Task: estimate the AM05 result for ordered In2.5Al0.5N2P in P3m1.
Answer: DOS within ~0.4 eV of EF 0.092 states/eV per atom

Q: What does EAM (force field) give for Pt2NiCu in P-1?
A: The B0 is 201 GPa.

Q: What does r2SCAN-L give for ZrNbCAs in P-3m1 (P-3m1 order with 15% unlike pairs) (remark: doubtful: it includes the strain energy of another functional's geometry)?
A: The configurational energy relative to the ordered P-3m1 structure containing 10% unlike pairs is 26.38 meV/atom.

Task: estimate the r2SCAN+SOC result for Ag5Au2 in I4/mmm.
Answer: volume 17.3 A^3/atom

Q: What does hybrid DFT (HSE06) give for Cd4Mg2Se4TeS in Cm (in the unit cell of Mg2Zn4Se4TeS) (remark: doubtful: a control may not isolate what it is meant to, or may not be quite as described)?
A: The average electron effective mass is 0.16 m_e.

Task: estimate the PET-OMAD-S (machine-learned potential) result for GaAuNa2F6 in C2/m ((100) plane strained biaxially by +1%).
Answer: volume 14.7 A^3/atom

Task: estimate the MACE-MPA-0 (machine-learned potential) result for GaCoMo4S8 in F-43m.
Answer: volume 17.1 A^3/atom

Task: estimate the DFT (PBEsol) result for BiAuCs2 in Cmcm.
Answer: B0 13 GPa

Q: What does HSE06+D3 give for C4H5BrClN3 in P-1?
A: The computed minimum vertical band gap is 3.533 eV.

Task: estimate the DFT (PBEsol) result for Mg6Pd2AlGa in Pmm2 (-1% uniaxial strain along [010]).
Answer: volume 18.8 A^3/atom

Task: estimate the PBEsol+SOC result for Pt2Co in Immm (++−− spin pattern).
Answer: DOS within ~0.4 eV of EF 1.456 states/eV per atom, largest atomic spin magnetic moment 1.739 Bohr magnetons, magnitude of the largest atomic orbital magnetic moment 0.053 Bohr magnetons and energy relative to the state initialized with parallel spins 111.5 meV per Co atom

Q: What does MACE-MPA-0 (machine-learned potential) give for VNbZrN3 in Imm2 (-2.4% (001) biaxial strain, out-of-plane dimension fixed)?
A: The E_strained − E_unstrained is 22.74 meV/atom and the ⟨σ∥⟩ (tension positive) is -15.09 GPa.

Task: estimate the BEEF-vdW result for Cd6S4SeTe in Cm.
Answer: average electron effective mass 0.10 m_e

Task: estimate the MS0 result for InLi2Ce in P4/mmm (remark: doubtful: the differences between the cells may be largely numerical noise or rounding).
Answer: DOS within ~0.2 eV of EF 1.146 states/eV per atom and average Fermi velocity 2.562 10⁵ m/s

Task: estimate the vdW-DF2 result for TaSe2 in R-3m.
Answer: DOS within ~0.2 eV of EF 0.731 states/eV per atom and average Fermi velocity 3.725 10⁵ m/s

Task: estimate the LAK result for AlPtMn in P63/mmc.
Answer: volume 15.3 A^3/atom